{"formula": "beta-gallium oxide", "case": "fluorine substitutional on oxygen neighboring a titanium substitutional on gallium (FO–TiGa), charge +1, spin 1/2, on the O site with 3 Ga at a mean 1.91 Å and the Ga site with 6 O at a mean 2.00 Å, about C1 symmetry, nucleus: Ga with 4 O at 1.83 to 1.88 Å, 3.45 Å from the atom with the most spin", "xc": "r2SCAN on HSE06 geometries", "remark": "rough, as it's sensitive to the k-mesh; the isotropic part lacks core polarization; in a test radical the isotropic part was over 25% off the all-electron value", "⁶⁹Ga isotropic hyperfine coupling [MHz]": 25.9, "⁶⁹Ga anisotropic hyperfine parameter b (A∥ = a + 2b) [MHz]": 0.78}
{"formula": "gallium nitride (GaN)", "case": "scandium substitutional on gallium neighboring a nitrogen interstitial (Sc(Ga)–N(i)), charge +1, spin 1, about Cs symmetry, nucleus: Ga with 4 N at 1.90 to 1.93 Å, 1.93 Å from the atom with the most spin", "xc": "DD-PBE0 on HSE06 geometries", "remark": "the isotropic part lacks core polarization", "⁶⁹Ga isotropic hyperfine coupling [MHz]": 41.0, "⁶⁹Ga anisotropic hyperfine parameter b (A∥ = a + 2b) [MHz]": 14.0}
{"formula": "zinc-blende GaP", "sg": "F-43m", "case": "P on Ga's site, charge -1, spin 1/2, about C3v symmetry, nucleus: Ga with 4 P at 2.35 to 2.36 Å, 6.93 Å from the atom with the most spin, mean of 3 alike", "xc": "hybrid DFT (HSE06)", "remark": "rough, as it's sensitive to the k-mesh; the isotropic part lacks core polarization", "⁶⁹Ga isotropic hyperfine coupling [MHz]": 22.0, "⁶⁹Ga anisotropic hyperfine parameter b (A∥ = a + 2b) [MHz]": 1.03}
{"formula": "gallium arsenide (GaAs)", "case": "gallium-on-arsenic antisite defect neighboring a silicon substitutional on arsenic (GaAs–SiAs), charge 0, spin 1/2, about C1 symmetry, nucleus: Ga with 3 As at 2.43 to 2.47 Å and 1 Ga at 2.52 Å, 2.52 Å from the atom with the most spin", "xc": "r2SCAN on HSE06 geometries", "remark": "sensitive to the k-mesh; the isotropic part lacks core polarization; in a test radical the isotropic part was over 25% off the all-electron value", "⁶⁹Ga isotropic hyperfine coupling [MHz]": 155, "⁶⁹Ga anisotropic hyperfine parameter b (A∥ = a + 2b) [MHz]": 47.9}